DFT results

Compound	Space group	Method	ΔEf [eV/atom]
OsGe2	C2/m, monoclinic	GGA-PBEsol	-0.13